## cobalt platinum palladium silicide Co<sub>2</sub>PtPdSi<sub>2</sub> [P4mm], uniaxial strain ∥ [110]: +1.5%
PBEsol results
cell volume per atom: 12.5 Å^3/atom

## intermetallic CaPdCu [Imma]
r2SCAN results
cell volume per atom: 17.7 Å^3/atom

## Ga2Al2P3Sb [C2]
SG4 results
lowest q = 0 optical phonon frequency ν<sub>opt</sub> (minus sign if imaginary): 82.38 cm-1

## TiSi2-type RuAl<sub>2</sub>, uniaxial strain ∥ [010]: -1.5%
HSE06 results
remark: without LO-TO splitting
highest Γ-point phonon frequency: 478 cm-1

## lutetium thallium selenide LuTlSe<sub>2</sub> [R-3m]
PBEsol results
elastic stiffness coefficient c<sub>33</sub>: 84.39 GPa
elastic stiffness coefficient c<sub>44</sub>: 32.18 GPa
ν<sub>H</sub>: 0.253
isotropic aggregate V<sub>P</sub>: 3.172 km s⁻¹
isotropic aggregate V<sub>S</sub>: 1.824 km s⁻¹
Debye temperature from elastic wave velocities: 201.5 K

## YScSeS [Pm]
LDA results
DOS within ~0.4 eV of E<sub>F</sub>: 0.447 states/eV per atom

## Sn<sub>3</sub>Si<sub>2</sub>Ge [Imm2], -1.5% (001) biaxial strain, out-of-plane dimension fixed
PBE0-1/3 results
remark: without LO-TO splitting
highest Γ-point phonon frequency: 417 cm-1

## AlB<sub>2</sub>P<sub>3</sub> [P3m1], under 12 GPa pressure
PBE0-1/3 results
remark: doubtful: the step to a band edge, which was taken from another method's bands, may not hold here
calculated energy band gap: 1.48 eV